Computed values

Ru(0001) covered by a quarter monolayer of hcp-hollow O in a (2×2) structure, gain peak (mostly the C-H stretch of CH3 bonded to C) in the infrared difference spectrum (after less before, reacting groups only, field normal to the surface, 20 cm-1 line width) of the step ZnEt2 → ZnEt* + Et*, 1.0 nm² cell
functional: r²SCAN+rVV10
remark: not checked against measurements; the product may have lower forms
ΔIIR gained per cell (equal-height single line): 11 km/mol

α-cristobalite SiO2(101) with 4.9 single silanols per nm², gain peak (mostly the antisymmetric C-H stretch of CH3 bonded to N) in the infrared difference spectrum (after less before, reacting groups only, field normal to the surface, 20 cm-1 line width) of the step O-Mo(NMe2)3* → O-MoH(NMe2)2* + MeN=CH2 (earlier: Mo(NMe2)4 binds at O-H and loses NMe2 as HNMe2), 1.6 nm² cell
functional: r²SCAN+rVV10
remark: not checked against measurements; the product may have lower forms
ΔIIR gained per cell (equal-height single line): 9.6 km/mol